DFT results

* SnSi7C8 (F-43m): vdW-DF2 polycrystalline Poisson's ratio ν (Hill average) 0.146, Vickers hardness (empirical model) 24.39 GPa, aggregate compressional wave velocity V$_{P}$ 10.28 km s⁻¹, transverse wave speed c$_{T}$ in a polycrystalline solid 6.622 km s⁻¹, Debye temperature (elastic) 956.4 K
* K2RbIrH6 (Fm-3m): DFT (PBEsol) polycrystalline Poisson's ratio ν (Hill average) 0.284, aggregate compressional wave velocity V$_{P}$ 3.400 km s⁻¹, transverse wave speed c$_{T}$ in a polycrystalline solid 1.868 km s⁻¹, Debye temperature (elastic) 251.2 K